Computed values

Within r²SCAN, an aluminum interstitial (Al_i) in Hf5Si4 (P4_12_12) is found to have a change of the cell's net moment with one Al atom added of 0.00 μB.